Simulation summary

| formula | space group | functional | remark | result |
|---|---|---|---|---|
| SrMg2BiSb | P3m1 | r2SCAN+rVV10 and r2SCAN | signs depend on the cell's orientation | piezoelectric stress coefficient e15 0.00 C m⁻²; piezoelectric stress coefficient e22 0.00 C m⁻²; piezoelectric stress coefficient e31 -0.01 C m⁻²; piezoelectric stress coefficient e33 0.01 C m⁻² |
| zinc selenide (ZnSe) | R3m | r2SCAN | signs depend on the cell's orientation | piezoelectric stress coefficient e15 -0.03 C m⁻²; piezoelectric stress coefficient e22 0.00 C m⁻²; piezoelectric stress coefficient e31 -0.05 C m⁻²; piezoelectric stress coefficient e33 0.01 C m⁻² |
| SrCa3Si2 | Pmc21 | r2SCAN | signs depend on the cell's orientation | piezoelectric stress coefficient e15 0.31 C m⁻²; piezoelectric stress coefficient e24 -0.14 C m⁻²; piezoelectric stress coefficient e31 0.07 C m⁻²; piezoelectric stress coefficient e32 -0.26 C m⁻²; piezoelectric stress coefficient e33 0.27 C m⁻² |
| Ta2Ir2GaSb | I-42d | r2SCAN | signs depend on the cell's orientation | piezoelectric stress coefficient e14 0.38 C m⁻²; piezoelectric stress coefficient e36 0.41 C m⁻² |